PET-MAD-S 1.6 (machine-learned potential) run on BaPdHgGa (R3m) finished: formation enthalpy = -0.57 eV atom⁻¹